| compound | symmetry | case | functional | remark | result | measured |
|---|---|---|---|---|---|---|
| Pd₃Al | Pm3̄m | - | EAM (force field) | without LO-TO splitting | maximum zone-center phonon frequency (no LO-TO splitting) 277 cm^-1 | - |
| Ba₂TaSnO₆ | P4/mmm | - | PET-OMat-S (machine-learned potential) | - | volume 15 Å3/atom | - |
| KNa₄MnO₄ | Pmn2₁ | - | PBE+U | - | a-axis length 8.459 Å; unit-cell parameter b 5.999 Å; c-axis lattice parameter 5.996 Å | - |
| Ti2SiGe | C2/m | - | r2SCAN | - | softest optical mode frequency at q = 0 (negative if unstable) 79.55 cm^-1 | - |
| C15 ScAl₂ | Fd3̄m | (001) plane strained biaxially by +3% | WC | - | volume 19 Å3/atom | - |
| AuCuSnBi | P3m1 | - | r2SCAN | - | volume 22 Å3/atom | - |
| Ag₃Cu₃Sn₂ | Pmm2 | shear strain of +3% between the [010] and [001] directions | SevenNet-l3i5 (machine-learned potential) | - | strain energy 0.646 meV atom⁻¹; τ 0.408 GPa | - |
| Sc₂Se₂Te | - | free-standing 2D crystal, +1.5% equibiaxial in-plane strain | PBE | doubtful | ionization potential 5.6 eV | - |
| wurtzite AlSb | - | - | GW (G0W0 from PBEsol) | - | calculated bandgap 1.6 eV | AlSb (F-43m): band gap = 1.58 eV (indirect) |
| SnSi₅Ge₆ | Pmm2 | uniaxial strain ε = +0.75% along [010] | PBE0@PBE | doubtful: the step to a band edge, which was taken from another method's bands, may not hold here | calculated bandgap 1.3 eV | - |
| Au₂Ag₃In₅Sn₂ | Cm | - | vdW-DF-C09 | - | DOS near E_F (about ±0.4 eV) 0.360 states/eV per atom | - |
| YSc₂N₃ | C2/m | C2/m atomic arrangement with 44% mixed pairs | r2SCAN | doubtful: it includes the strain energy of another functional's geometry | formation enthalpy -2.1 eV atom⁻¹ | - |